Simulation summary

Compound & Space group & Method & Remark & ΔE$_{f}$ [eV per atom] \\
\hline
GaAl$_{3}$As$_{2}$Sb$_{2}$ & Cm & PET-OMAD-S (machine-learned potential) & - & -0.24 \\
W$_{2}$IrRh & P4/mmm & HSE & doubtful: it includes the strain energy of another functional's geometry & -0.28 \\